Crystal & Symmetry & Functional & Harmonic mean of the directional hole effective masses [mₑ] \\
\hline
CsLiMgS2 & I-4m2 & TM & 1.593 \\